Li5NI2 (Immm)
functional: DFT-PBEsol
remark: doubtful
harmonic average of the effective mass of holes over crystal directions: 2.919 m_e

CuNCO (Cmcm)
functional: rVV10
harmonic average of the effective mass of holes over crystal directions: 1.111 m_e
G_VRH: 11.59 GPa
E_VRH: 29.66 GPa
VRH Poisson's ratio: 0.279

Rb3AgH4 (Imm2)
functional: DFT-r2SCAN
remark: doubtful
harmonic average of the effective mass of holes over crystal directions: 1.258 m_e

tetragonal LaNa₂S₄Y (I4̄m2, #119)
functional: MVS
remark: doubtful
harmonic average of the effective mass of holes over crystal directions: 1.316 m_e

ScHfNO2 (I212121), -1% biaxial strain in the (001) plane
functional: mBJ
harmonic average of the effective mass of holes over crystal directions: 1.070 m_e

tetragonal ordered Mg₀.₅Zn₀.₅O (I4̄2d, #122), -0.75% (001) biaxial strain
functional: DFT (LDA)
remark: doubtful
harmonic average of the effective mass of holes over crystal directions: 0.901 m_e

LuClAt2 (R3m)
functional: r²SCAN+rVV10
harmonic average of the effective mass of holes over crystal directions: 0.470 m_e

Mg2Cd3S4Se (Imm2), on the lattice of Mg2Zn3S4Se
functional: DFT-PBEsol
harmonic average of the effective mass of holes over crystal directions: 0.442 m_e

monoclinic tristrontium tungstate (C2/m, #12)
functional: MS2
harmonic average of the effective mass of holes over crystal directions: 2.662 m_e

monoclinic ordered Ta₀.₅Nb₀.₅I₃Br (C2, #5), +0.75% [010] uniaxial strain
functional: r²SCAN+D3(BJ)
remark: doubtful
harmonic average of the effective mass of holes over crystal directions: 0.796 m_e

orthorhombic ordered Sn₀.₇₅Ge₀.₂₅O₂ (Pmmm, #47), +1% (010) biaxial strain
functional: DFT-PBEsol
harmonic average of the effective mass of holes over crystal directions: 1.571 m_e
total energy per atom referenced to zero strain: 3.193 meV per atom
⟨σ_∥⟩ (tension positive): 4.758 GPa

rhombohedral ordered K₀.₅Na₀.₅SrCl₃ (R3, #146), +1.5% [112̄0] uniaxial strain
functional: DFT-r2SCAN
remark: doubtful
harmonic average of the effective mass of holes over crystal directions: 1.681 m_e

triclinic AgAuLa₂O₄ (P1̄, #2)
functional: DFT-PBEsol
remark: doubtful
harmonic average of the effective mass of holes over crystal directions: 0.751 m_e

tetragonal Mg₂P₂Sr (I4/mmm, #139), with the lattice vectors of BaMg₂P₂
functional: LMBJ
harmonic average of the effective mass of holes over crystal directions: 0.588 m_e

orthorhombic B₂CaS₄ (Cccm, #66)
functional: LAK
remark: doubtful
harmonic average of the effective mass of holes over crystal directions: 0.674 m_e

C2H6Cl5SeTa (Cmc21)
functional: r²SCAN+D3(BJ)
harmonic average of the effective mass of holes over crystal directions: 4.211 m_e

tetragonal MgPb₃Se₄ (I4/mmm, #139)
functional: LAK
harmonic average of the effective mass of holes over crystal directions: 0.184 m_e

monoclinic ordered Hg₀.₂Zn₀.₈S₀.₄Te₀.₆ (Cm, #8), -1.5% (001) biaxial strain
functional: DFT-r2SCAN
harmonic average of the effective mass of holes over crystal directions: 0.223 m_e
total energy per atom referenced to zero strain: 3.312 meV per atom
⟨σ_∥⟩ (tension positive): -1.343 GPa

rhombohedral ordered GaTe₀.₅Se₀.₂₅S₀.₂₅ (R3m, #160)
functional: TASK
harmonic average of the effective mass of holes over crystal directions: 0.400 m_e

CdTe2O5 (C2/c)
functional: DFT-r2SCAN
remark: doubtful
harmonic average of the effective mass of holes over crystal directions: 2.171 m_e

C4H9NO4Se (Pc)
functional: DFT-r2SCAN
harmonic average of the effective mass of holes over crystal directions: 2.433 m_e

monoclinic ordered In₀.₆Al₀.₄P₀.₂Sb₀.₈ (Cm, #8)
functional: DFT-r2SCAN
harmonic average of the effective mass of holes over crystal directions: 0.121 m_e

orthorhombic BrH₃Sn (Cmc2₁, #36)
functional: r²SCAN+D3(BJ)
harmonic average of the effective mass of holes over crystal directions: 1.231 m_e

orthorhombic Ag₃PSe₄ (Pmn2₁, #31), +1.6% (100) biaxial strain
functional: DFT-PBEsol
harmonic average of the effective mass of holes over crystal directions: 0.765 m_e
total energy per atom referenced to zero strain: 2.934 meV per atom
⟨σ_∥⟩ (tension positive): 1.279 GPa

Bi2Te3 (P-3m1), -2% biaxial strain in the (0001) plane
functional: rev-vdW-DF2
harmonic average of the effective mass of holes over crystal directions: 0.229 m_e
total energy per atom referenced to zero strain: 6.431 meV per atom
⟨σ_∥⟩ (tension positive): -1.310 GPa
experiment: unstrained Bi2Te3 (R-3m): hole mass 0.21 m_e (300 K)

orthorhombic ordered Sc₀.₂₅Ga₀.₅In₀.₂₅N (Pmm2, #25)
functional: DFT-r2SCAN
remark: doubtful
harmonic average of the effective mass of holes over crystal directions: 0.844 m_e

InGaMgO4 (R3m), -1.6% biaxial strain in the (0001) plane
functional: DFT-PBEsol
remark: doubtful
harmonic average of the effective mass of holes over crystal directions: 2.660 m_e

triclinic C₂₄H₂₀ClNO₂Se₂ (P1̄, #2)
functional: vdW-DF-cx
remark: doubtful
harmonic average of the effective mass of holes over crystal directions: 5.715 m_e

Ba4Zr3TiO12 (P4/mmm), at 4 GPa
functional: DFT-PBEsol
remark: doubtful
harmonic average of the effective mass of holes over crystal directions: 1.361 m_e

Ag3CuS2 (I41/a)
functional: DFT-PBEsol
remark: doubtful
harmonic average of the effective mass of holes over crystal directions: 0.578 m_e

monoclinic C₂H₆Zn (P2₁/c, #14), external pressure of 8 GPa
functional: r²SCAN+D4
harmonic average of the effective mass of holes over crystal directions: 1.377 m_e

orthorhombic Cd₂CuGaTe₄ (Pmn2₁, #31)
functional: DFT-r2SCAN
harmonic average of the effective mass of holes over crystal directions: 0.220 m_e
median photon energy of the optical transitions: 4.170 eV